Calculated properties

crystal	symmetry	system	method	result
LiSrYMg₃N₄	P2₁/m, no. 11	-	r²SCAN	net magnetization 0.0 Bohr magnetons per atom
Cu₂HgSiS₄	Pmn2₁, no. 31	(010) surface	r²SCAN	IP 5.3 eV
RbLaZnTe₃	Cmcm, no. 63	lithium at the zinc position	r²SCAN	acceptor-related photoluminescence bandwidth (room temperature) 0.43 eV
MgMnW3N5	Cm	-	r²SCAN	density 11.41 g/cm³; ΔE vs. competing phases 72 meV atom⁻¹; E_coh 5.99 eV/atom; total density of states (TDOS) at EF 0.12 per eV per atom
AgCuZnGeS₄	I4̄, no. 82	-	HSE	theoretical minimum direct energy gap 2.08 eV; theoretical energy gap including spin-orbit interaction 2.07 eV; density 4.48 g/cm³; ΔE vs. competing phases 1 meV atom⁻¹
Cu3Nb4O11	R-3c	-	r²SCAN	density 5.79 g/cm³; ΔE vs. competing phases 108 meV atom⁻¹; E_coh 6.04 eV/atom; total density of states (TDOS) at EF 0.22 per eV per atom
Na₂La₂Ag(BO₃)₃	Ima2, no. 46	-	r²SCAN	atomic volume 13 Å3/atom
Sn₇Ge₂₄TcTe₃₂	R3m, no. 160	-	r2SCAN+rVV10	formation energy -0.1 eV/atom